Simulation summary

When the (100) NbWMo4 surface (Cmm2) (9.5 Å thick) is calculated with r²SCAN, the work function φ is 4.01 eV. We ran HSE06 on a (001)-oriented slab of YFe4Sn6 (thickness t ≈ 9 Å (ordered-cell indices), Ge substitution at the outermost Sn sites) (remark: doubtful) and found that its work function φ is 4.75 eV.